Simulation summary

At the r2SCAN level, skutterudite LaRu4As12 shows an rms vibrational amplitude of lanthanum along a single axis at T = 0 K of 0.042 Å, an rms vibrational amplitude of ruthenium along a single axis at T = 0 K of 0.031 Å and an rms vibrational amplitude of arsenic along a single axis at T = 0 K of 0.037 Å. According to r2SCAN, Li8N2Se (I4_1md) has an rms vibrational amplitude of lithium along a single axis at T = 0 K of 0.089 Å, an rms vibrational amplitude of nitrogen along a single axis at T = 0 K of 0.060 Å and an rms vibrational amplitude of selenium along a single axis at T = 0 K of 0.049 Å. At the r2SCAN level, sodium hydrosulfide (P2_1/m) shows an rms vibrational amplitude of sodium along a single axis at T = 0 K of 0.080 Å, an rms vibrational amplitude of hydrogen along a single axis at T = 0 K of 0.182 Å and an rms vibrational amplitude of sulfur along a single axis at T = 0 K of 0.067 Å. According to r2SCAN, orthorhombic BaCu2Se2 has an rms vibrational amplitude of barium along a single axis at T = 0 K of 0.039 Å, an rms vibrational amplitude of copper along a single axis at T = 0 K of 0.055 Å and an rms vibrational amplitude of selenium along a single axis at T = 0 K of 0.042 Å. According to r2SCAN, Sr4TiRuO8 (Cmmm) has an rms vibrational amplitude of strontium along a single axis at T = 0 K of 0.040 Å, an rms vibrational amplitude of titanium along a single axis at T = 0 K of 0.038 Å, an rms vibrational amplitude of ruthenium along a single axis at T = 0 K of 0.029 Å and an rms vibrational amplitude of oxygen along a single axis at T = 0 K of 0.061 Å. According to r2SCAN, Tl2SnF6 (thallium tin fluoride) (P-3m1) has an rms vibrational amplitude of thallium along a single axis at T = 0 K of 0.048 Å, an rms vibrational amplitude of tin along a single axis at T = 0 K of 0.039 Å and an rms vibrational amplitude of fluorine along a single axis at T = 0 K of 0.077 Å. At the r²SCAN+rVV10 level, CaSnI4 (calcium tin iodide) (C2/m) shows an rms vibrational amplitude of calcium along a single axis at T = 0 K of 0.059 Å, an rms vibrational amplitude of tin along a single axis at T = 0 K of 0.049 Å and an rms vibrational amplitude of iodine along a single axis at T = 0 K of 0.048 Å. At the r²SCAN+rVV10 level, CsRb2TlCl4 (cesium rubidium thallium chloride) (P2/m) shows an rms vibrational amplitude of cesium along a single axis at T = 0 K of 0.052 Å, an rms vibrational amplitude of rubidium along a single axis at T = 0 K of 0.057 Å, an rms vibrational amplitude of thallium along a single axis at T = 0 K of 0.050 Å and an rms vibrational amplitude of chlorine along a single axis at T = 0 K of 0.072 Å. According to r²SCAN+rVV10, In2SnTe (indium tin telluride) (I-42d) has an rms vibrational amplitude of indium along a single axis at T = 0 K of 0.047 Å, an rms vibrational amplitude of tin along a single axis at T = 0 K of 0.044 Å and an rms vibrational amplitude of tellurium along a single axis at T = 0 K of 0.043 Å. At the r2SCAN level, Zn2TeO5 (C2/c) shows an rms vibrational amplitude of zinc along a single axis at T = 0 K of 0.044 Å, an rms vibrational amplitude of tellurium along a single axis at T = 0 K of 0.029 Å and an rms vibrational amplitude of oxygen along a single axis at T = 0 K of 0.056 Å. At the r²SCAN+rVV10 level, La3MnGaSe7 (lanthanum manganese gallium selenide) (P6_3) shows an rms vibrational amplitude of lanthanum along a single axis at T = 0 K of 0.038 Å, an rms vibrational amplitude of manganese along a single axis at T = 0 K of 0.051 Å, an rms vibrational amplitude of gallium along a single axis at T = 0 K of 0.044 Å and an rms vibrational amplitude of selenium along a single axis at T = 0 K of 0.043 Å. At the r2SCAN level, Sc2SeO6 (P321) shows an rms vibrational amplitude of scandium along a single axis at T = 0 K of 0.041 Å, an rms vibrational amplitude of selenium along a single axis at T = 0 K of 0.032 Å and an rms vibrational amplitude of oxygen along a single axis at T = 0 K of 0.054 Å.